(0001)-oriented wurtzite Al$_{0.67}$Sc$_{0.33}$N between shorted (111)-oriented platinum electrodes, 8 cation planes thick, ordered alloy with zigzag chains of the rarer cation, fcc Pt strained to fit the film, abrupt single-domain model, with 1/3 N added for each outermost cation at its top interface, polarized away from the top interface, at the interface that the polarization points away from by r²SCAN+rVV10 (remark: not checked against measurements) -> areal density of N(film)–Pt(electrode) contacts 14.5 per nm², shortest N(film)–Pt(electrode) distance 2.00 Å, mean contact distance between the film's nitrogen and the electrode's platinum atoms 2.04 Å, areal density of Sc(film)–Pt(electrode) contacts 7.2 per nm², shortest Sc(film)–Pt(electrode) distance 2.96 Å, mean contact distance between the film's scandium and the electrode's platinum atoms 3.11 Å